Calculated properties

The Si knock-on in Si3N4 (silicon nitride) (β-Si3N4 structure, bonded to 4 N, 182-atom cell at 0 K, kicked along [-0.54 0.06 0.49 -1], 34° from pointing at a bonded neighbour, on a line that passes 0.3 Å from the Si atom 3.0 Å ahead, one trajectory after a recoil of 97.2 eV) was studied in r2SCAN molecular dynamics, where its t(E_pot,max) equals 63.1 fs, its recoil atom displacement at peak potential energy equals 4.06 Å, its d_min(N–N) reached in the cell equals 1.25 Å, its minimum N–Si distance reached in the cell equals 1.17 Å and its d_min(Si–Si) reached in the cell equals 1.38 Å.